Simulation summary

Compound  Space group  Functional  Band gap by QSGW with the vertex [eV]  Least direct gap by QSGW with the vertex [eV]
mercury arsenide HgAs2  P-3m1  QSGW with the vertex  0.86  1.62